Mg2TeSe (R3m)
functional: r2SCAN+rVV10, for one domain at 0 K
abs(d_33): 5.2 pC/N

NbCoSn (F-43m)
functional: r2SCAN, for one domain at 0 K
abs(d_33): 0.0 pC/N

Li4Al3Cr3Sb2O16 (Cm)
functional: r2SCAN+U, for one domain at 0 K
abs(d_33): 0.6 pC/N

Mg3MoO6 (R3)
functional: r2SCAN+rVV10, for one domain at 0 K
abs(d_33): 2.6 pC/N

Li2CdGeO4 (Pmn21)
functional: r2SCAN, for one domain at 0 K
abs(d_33): 11.8 pC/N

AgMgGaSe3 (I-42d)
functional: r2SCAN+rVV10, for one domain at 0 K
abs(d_33): 0.0 pC/N

NaErTi2O6 (Pmc21)
functional: r2SCAN+rVV10, for one domain at 0 K
abs(d_33): 11.8 pC/N